DFT results

Q: What does r2SCAN+rVV10 give for CuZn2GaTe4 (space group I-4)?
A: The ρ is 5.85 g/cm³, the E_compound − E_competing phases is 6 meV/atom and the atomization energy per atom is 2.99 eV per atom.

Q: What does r2SCAN+U give for Li2MnSiO4 (space group P1)?
A: The ρ is 3.15 g/cm³ and the E_compound − E_competing phases is 22 meV/atom.

Task: estimate the r2SCAN meta-GGA result for TaSbO4 (space group C2/c).
Answer: ρ 7.41 g/cm³, E_compound − E_competing phases 6 meV/atom and atomization energy per atom 6.06 eV per atom
In experiments on TaSbO4 (stibiotantalite, Pna21), the density is 7.53 g/cm³ (calculated from X-ray cell).

Task: estimate the r2SCAN meta-GGA result for BaNpN2 (space group P63/mmc).
Answer: ρ 9.40 g/cm³, E_compound − E_competing phases -25 meV/atom, atomization energy per atom 5.25 eV per atom and DOS at EF 0.51 per eV per atom

Q: What does r2SCAN meta-GGA give for Sr2GaTcO6 (space group P4/mmm)?
A: The ρ is 6.08 g/cm³, the E_compound − E_competing phases is 23 meV/atom, the atomization energy per atom is 5.41 eV per atom and the DOS at EF is 0.22 per eV per atom.

Q: What does r2SCAN meta-GGA give for cubic perovskite SrNbO3 (space group Pm-3m)?
A: The ρ is 5.76 g/cm³, the E_compound − E_competing phases is 4 meV/atom, the atomization energy per atom is 6.44 eV per atom and the DOS at EF is 0.24 per eV per atom.

Q: What does r2SCAN+U give for LiV3O4 (space group I4/mmm)?
A: The ρ is 4.98 g/cm³, the E_compound − E_competing phases is 25 meV/atom and the DOS at EF is 0.44 per eV per atom.

Q: What does r2SCAN+rVV10 give for Rb2O (space group P42/mnm)?
A: The ρ is 3.51 g/cm³ and the atomization energy per atom is 2.54 eV per atom.
Experiment gives Rb2O (Fm-3m) a density of 4 g/cm³ and a cohesive energy of 743 kJ/mol, or 2.57 eV per atom (atomization energy of the solid, per formula unit).

Q: What does r2SCAN+rVV10 give for BeHF (space group C2)?
A: The ρ is 1.76 g/cm³, the E_compound − E_competing phases is 26 meV/atom and the atomization energy per atom is 4.15 eV per atom.

Task: estimate the DFT (PBE) result for LiPaO3 (space group I41/amd).
Answer: ρ 6.30 g/cm³, E_compound − E_competing phases 96 meV/atom and atomization energy per atom 6.64 eV per atom

Q: What does r2SCAN meta-GGA give for NaSb3O8 (space group P-62m)?
A: The ρ is 6.40 g/cm³, the E_compound − E_competing phases is 181 meV/atom, the atomization energy per atom is 4.04 eV per atom and the DOS at EF is 0.01 per eV per atom.

Task: estimate the r2SCAN+rVV10 result for Rb3PdF5 (space group P4/mbm).
Answer: ρ 4.46 g/cm³, E_compound − E_competing phases 0 meV/atom and atomization energy per atom 3.77 eV per atom

Q: What does r2SCAN meta-GGA give for BaHgIn (space group Pnma)?
A: The ρ is 7.85 g/cm³, the E_compound − E_competing phases is 24 meV/atom, the atomization energy per atom is 2.23 eV per atom and the DOS at EF is 0.76 per eV per atom.

Task: estimate the DFT (PBE) result for Cr3Si-type Zr3Hg.
Answer: ρ 8.98 g/cm³, E_compound − E_competing phases -68 meV/atom, atomization energy per atom 4.88 eV per atom and DOS at EF 0.78 per eV per atom

Task: estimate the r2SCAN+rVV10 result for Cs3Mo2Cl9 (space group R3m).
Answer: ρ 3.80 g/cm³, E_compound − E_competing phases -54 meV/atom and atomization energy per atom 3.70 eV per atom

Q: What does r2SCAN meta-GGA give for Mn3CuC (space group Pm-3m)?
A: The ρ is 6.48 g/cm³, the atomization energy per atom is 4.26 eV per atom and the DOS at EF is 0.41 per eV per atom.

Task: estimate the r2SCAN meta-GGA result for ScIr2B (space group Fd-3m) (no spin).
Answer: ρ 12.29 g/cm³, atomization energy per atom 6.24 eV per atom and DOS at EF 0.63 per eV per atom

Task: estimate the r2SCAN meta-GGA result for LiNiO2 (space group C2/c).
Answer: ρ 4.89 g/cm³, E_compound − E_competing phases 15 meV/atom, atomization energy per atom 4.52 eV per atom and DOS at EF 0.04 per eV per atom
In the lab, LiNiO2 (rhombohedral CsCl2I type, R-3m) shows a density of 4.81 g/cm³.

Q: What does DFT (PBE) give for LiLuSi2O6 (space group C2/c)?
A: The ρ is 4.57 g/cm³, the E_compound − E_competing phases is 25 meV/atom and the atomization energy per atom is 6.27 eV per atom.

Q: What does r2SCAN meta-GGA give for PbCuF6 (space group P-1)?
A: The ρ is 5.80 g/cm³, the E_compound − E_competing phases is -21 meV/atom and the atomization energy per atom is 3.49 eV per atom.

Task: estimate the r2SCAN meta-GGA result for Re4CoOs2Ir (space group Amm2).
Answer: ρ 20.63 g/cm³, E_compound − E_competing phases 21 meV/atom, atomization energy per atom 7.42 eV per atom and DOS at EF 0.34 per eV per atom

Q: What does DFT (PBEsol) give for Ti6GeTe2 (space group P-62m)?
A: The ρ is 6.51 g/cm³ and the DOS at EF is 1.38 per eV per atom.

Q: What does DFT (PBE) give for orthorhombic AgInS2?
A: The ρ is 4.71 g/cm³, the E_compound − E_competing phases is 2 meV/atom and the atomization energy per atom is 3.18 eV per atom.
In the lab, AgInS2 (chalcopyrite, I-42d) shows a density of 5 g/cm³ (low-temperature form).

Task: estimate the r2SCAN meta-GGA result for LiCaPaF8 (space group I-4).
Answer: ρ 4.74 g/cm³, E_compound − E_competing phases 0 meV/atom and atomization energy per atom 5.50 eV per atom